DFT results

[DFT-LDA] K2CsCl3 in C2/m: mean electronic relative permittivity = 2.939, long-wavelength refractive index (mean over directions) = 1.714